crystal; symmetry; method; conduction-electron plasma energy [eV]
CrB-type scandium monosilicide; -; r2SCAN, from the optical spectrum; 4.00
Ti5Ir; Cmmm; r2SCAN+D4, from the optical spectrum; 2.77
Au3 Ta1; P4/mmm; r2SCAN, from the optical spectrum; 6.53
Ac1 Ni1 Zn2; Pnma; r2SCAN, from the optical spectrum; 2.90